First-principles data

| Compound | Symmetry | Functional | Formation energy [eV/atom] |
|---|---|---|---|
| NaGaTe2 | P3m1 | r2SCAN+rVV10 | -0.5 |
| CsPt5SnTe2 | Cmmm | r2SCAN | -0.5 |
| PtTe | R-3m | r2SCAN+rVV10 | -0.4 |
| TlGeCl3 | P2_1/m | r2SCAN+rVV10 | -1.1 |
| Ta5V16S40 | P2/m | r2SCAN | -1.1 |
| Ni4Ga2Ge5 | R-3m | r2SCAN | -0.2 |
| AlSi23C23N | Pm | r2SCAN | -0.3 |
| Li2Sr3Mg2Al2N6 | Cm | r2SCAN | -1.0 |
| KLiAu | P4/nmm | PBEsol | -0.2 |
| Sr5Ir2O9 | P321 | r2SCAN | -2.3 |
| Cs2InGaSe4 | C2 | r2SCAN | -1.1 |
| CsB2C4N | C2/c | r2SCAN+rVV10 | -0.5 |
| MnFe4Si3 | Amm2 | r2SCAN | -0.3 |
| NaTiW5Si12N24 | Pmm2 | r2SCAN+rVV10 | -1.2 |
| ScCo2Si2 | I4/mmm | r2SCAN | -0.7 |
| LiB4 | I-42m | r2SCAN | 0.2 |
| BaAg5Al7 | Imm2 | r2SCAN | -0.1 |
| Li9Sr2Cu19 | P-3m1 | r2SCAN+rVV10 | 0.0 |
| Ba5Ga2 | Ibam | PBEsol | -0.2 |
| In8SeS5Cl6 | Cm | r2SCAN+rVV10 | -0.9 |
| LuScC | C2/m | r2SCAN | -0.5 |
| Ca2Ag5Bi5Ge5(OH)Se16F | P2_1/m | r2SCAN+rVV10 | -0.6 |
| RbLaO2 | R-3m | HSE06 | -2.6 |
| Fe5Ge2As2 | P4_2/m | r2SCAN | 0.0 |